Computed values

CuNa$_2$PS$_4$ (I$\bar{4}$2m) by DFT (r2SCAN) => volume 21.6 Å³/atom